Simulation summary

Crystal, Theory, Work of separation [J/m²], Shortest distance across [Å], Interface dipole [eV]
"cubic BaF2(110) deposited on monoclinic ScTaO4(110), lattice match 2", r2SCAN+rVV10, 0.603, 2.12, -2.57